Formula; Symmetry; System; Method; Remark; Result
Rh4CuAl5; P4/mmm; +2.4% biaxial strain in the (001) plane, other dimensions held; r2SCAN meta-GGA; doubtful; D(E) averaged from about 0.2 eV below to about 0.2 eV above E_F 0.289 states/eV per atom
HfRu3C; Pm-3m; -; BLYP; -; D(E) averaged from about 0.2 eV below to about 0.2 eV above E_F 0.303 states/eV per atom
Ti2Sb; P63/mmc; -; HSE06 hybrid DFT; -; "D(E) averaged from about 0.2 eV below to about 0.2 eV above E_F 0.865 states/eV per atom; VRH shear modulus G 35.77 GPa; Young's modulus (Voigt–Reuss–Hill average) 98.19 GPa; elastic stiffness constant C11 179.8 GPa; elastic stiffness constant C12 136.0 GPa; elastic stiffness constant C13 56.56 GPa"
Fe7Ga3; C2/m; -; DFT (PBEsol); -; "D(E) averaged from about 0.2 eV below to about 0.2 eV above E_F 0.628 states/eV per atom; near-E_F spin polarization -39.10 %; VRH shear modulus G 64.82 GPa; Young's modulus (Voigt–Reuss–Hill average) 173.9 GPa; largest local spin magnetic moment μ_spin 2.323 Bohr magnetons; Voigt-Reuss-Hill Poisson ratio ν_VRH 0.341"
Fe7Co; Fm-3m; -; HSE12s; -; "D(E) averaged from about 0.2 eV below to about 0.2 eV above E_F 0.464 states/eV per atom; near-E_F spin polarization -52.39 %; largest local spin magnetic moment μ_spin 3.335 Bohr magnetons"
CoCuIn; I4mm; at 8 GPa; BEEF-vdW; -; "D(E) averaged from about 0.2 eV below to about 0.2 eV above E_F 0.637 states/eV per atom; average v_F 3.158 10⁵ m/s"
PtFe2Ni5; Cmmm; -; r2SCAN meta-GGA; -; "D(E) averaged from about 0.2 eV below to about 0.2 eV above E_F 0.817 states/eV per atom; near-E_F spin polarization -66.50 %; largest local spin magnetic moment μ_spin 3.329 Bohr magnetons"
TaRuCo2; I4/mmm; -1.6% biaxial strain in the (001) plane; DFT-LDA; -; "D(E) averaged from about 0.2 eV below to about 0.2 eV above E_F 0.857 states/eV per atom; average v_F 2.998 10⁵ m/s"
Ta5C4N; R-3m; -; OFR2; -; D(E) averaged from about 0.2 eV below to about 0.2 eV above E_F 0.312 states/eV per atom
Au2SnSb; P-6m2; -; DFT (PBEsol); -; D(E) averaged from about 0.2 eV below to about 0.2 eV above E_F 0.417 states/eV per atom
Hf3Mn2Co2; C2/m; -; DFT (PBEsol); -; "D(E) averaged from about 0.2 eV below to about 0.2 eV above E_F 0.958 states/eV per atom; near-E_F spin polarization -14.00 %; largest local spin magnetic moment μ_spin 3.139 Bohr magnetons"
MoSe2; P21/m; -; rev-vdW-DF2; doubtful; D(E) averaged from about 0.2 eV below to about 0.2 eV above E_F 0.228 states/eV per atom